Computed values

Compound  Space group  Case  Theory  Remark  Result  lab value
V4GeSn3  Amm2  -  HLE17  -  density of states within about 0.2 eV of the Fermi level 1.296 states/eV per atom  -
NbTlOBr4  C2  at 3 GPa  rVV10  without LO-TO splitting  top optical phonon 608 cm-1  -
IrTi3Nb2  R-3m  -  r2SCAN  -  calculated band gap 0.00 eV  -
PbPdTi  F-43m  -  r2SCAN  -  elastic constant C44 48.05 GPa; Poisson's ratio (Hill average) 0.346; longitudinal speed of sound in a polycrystal 4.226 km/s; transverse speed of sound in a polycrystal 2.050 km/s; elastic Debye temperature 250.2 K  -
Ca2AlBiO6  I4/m  on the lattice of Sr2AlBiO6  r2SCAN0  -  calculated smallest direct gap 3.601 eV  -
Cu2HgSnSTe3  Cm  -  PBEsol  -  elastic Debye temperature 195.0 K  -
ordered GaP0.4As0.4Sb0.2  Imm2  -  PBEsol  -  bulk modulus 71 GPa  -
TaAg2In  F-43m  -  r2SCAN  -  calculated band gap 0.00 eV  -
PdNbZr2  P4/mmm  -  LDA+SOC  -  density of states within about 0.2 eV of the Fermi level 0.837 states/eV per atom; mean Fermi velocity 3.826 10⁵ m/s  -
BaSnZr2O6  Imm2  -  HLE16  -  hole mass (harmonic mean over directions) 1.540 m_e  -
Ga5Rh4Ru  P4/mmm  on the lattice of RuRh4Al5  SevenNet-0 (machine-learned potential)  without LO-TO splitting  top optical phonon 238 cm-1  -
rhombohedral BiFeO3  R3c  -  r2SCAN  without LO-TO splitting  top optical phonon 630 cm-1  highest zone-centre phonon 598.84 cm⁻¹ (R3c, E mode, highest Raman-active mode)
PtBr2  P21/c  -  PBEsol  -  static permittivity 8.3  -
AuNi  R-3m  -  HSE06  -  net moment 0.56 μB/atom  -
CdHgZnSe3  Cm  -  Stillinger-Weber (force field)  without LO-TO splitting  top optical phonon 309 cm-1  -
NiLaSb2  P4/nmm  +1% biaxial strain in the (110) plane  HSE06  -  calculated band gap 0.00 eV  -